Q: What does HSE06 give for the (100) surface plane of orthorhombic Hg3SSe2 in Cmc21 (slab thickness = 6.4 Å)?
A: The VBM depth below vacuum is 6.17 eV.

Q: What does MS-PBEl give for WAlO4 in Cmmm?
A: The density of electronic states g(E) within roughly 0.4 eV on either side of the Fermi level is 0.188 states/eV per atom.